| Formula | Space group | Theory | Result |
|---|---|---|---|
| Cu₂ZrTeSeS | C2/m | r2SCAN meta-GGA | average Bader volume of Cu 14.2 Å3; average Bader volume of Zr 13.9 Å3; average Bader volume of Te 33.6 Å3; average Bader volume of Se 34.0 Å3; average Bader volume of S 28.1 Å3 |
| RhPt₄Zn₅ | P4/mmm | r2SCAN meta-GGA | average Bader volume of Rh 16.2 Å3; average Bader volume of Pt 18.3 Å3; average Bader volume of Zn 10.0 Å3 |
| GdPdGe | Pmmn | r2SCAN meta-GGA | average Bader volume of Gd 17.3 Å3; average Bader volume of Pd 21.8 Å3; average Bader volume of Ge 20.4 Å3 |
| witherite (BaCO₃) | Pnma | r2SCAN meta-GGA | average Bader volume of Ba 24.4 Å3; average Bader volume of C 3.1 Å3; average Bader volume of O 16.2 Å3 |
| Mg3RuIr2Sn3 | P-62m | r2SCAN meta-GGA | average Bader volume of Mg 5.7 Å3; average Bader volume of Ru 22.0 Å3; average Bader volume of Ir 28.8 Å3; average Bader volume of Sn 21.2 Å3 |
| BaSrMgTaO₆ | F4̄3m | r2SCAN meta-GGA | average Bader volume of Ba 21.0 Å3; average Bader volume of Sr 16.9 Å3; average Bader volume of Mg 4.5 Å3; average Bader volume of Ta 8.7 Å3; average Bader volume of O 13.7 Å3 |
| C₄H₁₄N₂O₆S₂Zn | C2/c | r2SCAN+rVV10 | average Bader volume of N 13.4 Å3; average Bader volume of H 5.0 Å3; average Bader volume of Zn 10.8 Å3; average Bader volume of C 8.2 Å3; average Bader volume of O 16.8 Å3; average Bader volume of S 13.8 Å3 |
| La₆Pd₂Al | Immm | r2SCAN meta-GGA | average Bader volume of La 30.0 Å3; average Bader volume of Pd 29.5 Å3; average Bader volume of Al 37.2 Å3 |
| NiSiSb | P2₁/c | r2SCAN meta-GGA | average Bader volume of Ni 13.4 Å3; average Bader volume of Si 15.3 Å3; average Bader volume of Sb 22.5 Å3 |
| RuRh₆Pt | P4/mmm | r2SCAN meta-GGA | average Bader volume of Ru 13.4 Å3; average Bader volume of Rh 13.6 Å3; average Bader volume of Pt 15.9 Å3 |
| Y₂Sc₃Ni₂ | C2/m | r2SCAN meta-GGA | average Bader volume of Y 21.9 Å3; average Bader volume of Sc 17.1 Å3; average Bader volume of Ni 30.1 Å3 |
| Mg₃Ni₉GeC₂ | P3̄m1 | r2SCAN meta-GGA | average Bader volume of Mg 5.9 Å3; average Bader volume of Ni 14.6 Å3; average Bader volume of Ge 17.7 Å3; average Bader volume of C 8.0 Å3 |